First-principles data

formula & case & method & remark & Rh 3d5/2 core-level binding energy relative to E$_F$ (calibrated against one experimental peak) [eV] & Rh 3d5/2 binding energy shift relative to the substrate peak [eV] \\
\hline
pristine Rh(111) & surface Rh atom (bonded to H and 9 Rh; level with the adsorbate-free surface's top heavy atom; one of 2 alike) beside the adsorbed product of the step OMe* → H2C=O* + H* (earlier: OMe is adsorbed alone), coverage 1.01 per nm² & PBEsol ΔSCF on r2SCAN+rVV10 geometries & the product may have lower forms & 306.79 & -0.43 \\